Simulation summary

Q: What does DFT (r2SCAN) give for InP:Mg (F-43m, N_Mg = 6.1×10²⁰ cm⁻³, 3.12% of In sites) (periodic dopants (q = 0), undoped r2SCAN+rVV10 cell) (remark: not checked against measurements)?
A: The Δ(E_VBM − E_F) on switching on spin-orbit coupling for the pristine host in the rigid-band approximation (RBA) at the same p-type carrier density is 0.028 eV.

Q: What does DFT (r2SCAN) give for Si₃Ge (P-4m2) doped with tellurium to 2.5×10²⁰ cm⁻³ (2.08% of the germanium sites) (ordered alloy, neutral dopants in a periodic supercell, undoped r2SCAN lattice parameters) (remark: not checked against measurements)?
A: The spin-orbit-induced change in the band-filling energy E_F − E_c of the undoped host at equivalent rigid-band electron doping is -0.001 eV.

Q: What does DFT (r2SCAN) give for oxygen-doped P6₃mc GaN with 1.39% substitution on the nitrogen sublattice (6.1×10²⁰ dopant atoms/cm³) (periodic dopants in charge state q = 0, undoped lattice parameters from r2SCAN) (remark: not checked against measurements)?
A: The spin-orbit-induced change in the band-filling energy E_F − E_c of the undoped host at equivalent rigid-band electron doping is 0.000 eV.

Q: What does DFT (r2SCAN) give for hexagonal SiC (4H, P6₃mc) with 1.3×10²¹ Bi atoms/cm³ occupying 2.78% of the C positions (periodic array of neutral dopants, site beside 4 Si (hexagonal), at the undoped r2SCAN lattice, site symmetry 3m) (remark: not checked against measurements; another form is close in energy, and other methods may prefer it)?
A: The spin-orbit-induced change in the band-filling energy E_F − E_c of the undoped host at equivalent rigid-band electron doping is 0.000 eV.